DFT results

Rh-Pd compound Rh5Pd2 (space group R-3m)
functional: PBEsol
modulus of elasticity in shear: 123 GPa
Young modulus: 321 GPa

ordered MnCoNiGe0.25Si0.75 (space group Cmmm)
functional: r²SCAN
formation enthalpy: -0.43 eV atom⁻¹

BiSb3O6 (space group P-1)
functional: HSE06
calculated minimum direct energy gap: 3.19 eV

rock-salt YBi, (100) facet, slab: large
functional: BEEF-vdW, on RPBE's structures
BEEF-vdW adsorption energy of CO: -0.64 eV

MnIn23As8Se23Br (space group Cm), (010) surface
functional: r2SCAN+rVV10
E_surf: 0.55 J m⁻²

lanthanum silver tantalum oxide (LaAgTa2O7) (space group Imma)
functional: HSE06
calculated electronic band gap: 2.90 eV

KAg23Ni7InF48 (space group P1)
functional: r2SCAN+U
bulk modulus: 72 GPa

Ti2GeO6 (space group Ibam)
functional: HSE06
atomic volume: 19.7 Å^3/atom

Ta7V7MoPoO40 (space group Cm)
functional: r2SCANh
calculated electronic band gap: 3.24 eV

AlBr (space group F-43m)
functional: r²SCAN
calculated density: 2.02 g/cm³
energy above the convex hull of competing phases: 929 meV/atom
cohesive energy: 2.37 eV atom⁻¹

N-wollastonite (YSiO2N) (space group C2/c)
functional: r2SCAN+U, at the ground state's structure
estimated energy of the trivalent cerium 5d state below the bottom of the conduction band: 0.66 eV

Cs2Ba2TiNb2O10 (space group Cmcm)
functional: r²SCAN
⟨γ⟩_Wulff: 0.21 J m⁻²
fraction of the Wulff shape covered by the predominant {hkl} family: 82 %
flatness of the equilibrium crystal shape: 7.89